Simulation summary

Calculations on the (101) surface plane of Hf₂Ni₂Ga in P4/mbm (11.8 Å film) with r2SCAN-L yield a DOS within ~0.2 eV of E_F of 0.706 states/eV per atom.
With HSE06 hybrid DFT, we obtain for SrLa7 in Immm a DOS within ~0.2 eV of E_F of 1.300 states/eV per atom.
With BEEF-vdW, we obtain for a free-standing 2D crystal of VSn₂Se₆ in C2/m (2 layers) a DOS within ~0.2 eV of E_F of 0.403 states/eV per atom, a near-E_F spin polarization of 76.87 % and a largest atomic spin magnetic moment of 1.221 Bohr magnetons.
Calculations on the (010) surface plane of BaCuSn in C2/m (8.7 Å film) with optB86b-vdW yield a DOS within ~0.2 eV of E_F of 0.467 states/eV per atom.
With r2SCAN+rVV10, we obtain for the (110) surface of In3Se2S2 in C2/m (7.4 Å film) a DOS within ~0.2 eV of E_F of 0.378 states/eV per atom.
Calculations on the (101̄1) surface plane of Ta₂Mo₅ in R3̄m (11.4 Å film) with DFT (PBEsol) yield a DOS within ~0.2 eV of E_F of 0.775 states/eV per atom.
Calculations on the (001) surface plane of ScHfNi in Pnma (11.4 Å film) with r2SCAN+rVV10 yield a DOS within ~0.2 eV of E_F of 0.811 states/eV per atom.
Calculations on MgLa₂Co₂ in P4/mbm with HSE06 hybrid DFT yield a DOS within ~0.2 eV of E_F of 0.618 states/eV per atom.
With DFT (PBEsol), we obtain for the (101̄0) surface plane of Mg₅In in R32 (6.3 Å film) (remark: doubtful) a DOS within ~0.2 eV of E_F of 0.501 states/eV per atom.
With HSE06 hybrid DFT, we obtain for the (0001) surface plane of AgIn₁₂Bi₆ in R3̄ (9.2 Å film) a DOS within ~0.2 eV of E_F of 0.369 states/eV per atom.
Calculations on the (0001) surface of Rh2NiAl4 in R-3m (13.3 Å film) with r2SCAN+rVV10 yield a DOS within ~0.2 eV of E_F of 0.328 states/eV per atom.
Calculations on WP2 in Cmc21 with HSE06 hybrid DFT yield a DOS within ~0.2 eV of E_F of 0.139 states/eV per atom.
Calculations on the (101̄0) surface plane of platinum monoboride (PtB) in P3̄m1 (10.6 Å film) with HSE06 hybrid DFT yield a DOS within ~0.2 eV of E_F of 0.183 states/eV per atom.
Calculations on a (110)-oriented film of Y₂NiZn (about 10 Å thick, with Lu for the outermost Y) with BEEF-vdW yield a DOS within ~0.2 eV of E_F of 0.676 states/eV per atom.
Calculations on the (101) surface plane of TaNb₂Ge₂ in P4/mbm (9.4 Å film) with r2SCAN meta-GGA yield a DOS within ~0.2 eV of E_F of 0.530 states/eV per atom.
With DFT (PBEsol), we obtain for the (100) surface plane of La₂Ni₂Ga in Cmmm (5.9 Å film) a DOS within ~0.2 eV of E_F of 0.961 states/eV per atom.